DFT results

BiSbSTeSe in Cm; LDA (remark: doubtful: it includes the strain energy of another functional's geometry); energy relative to the composition-weighted average of BiSbSTe₂ and BiSbSSe₂ in their C2/m forms: 5.624 meV/atom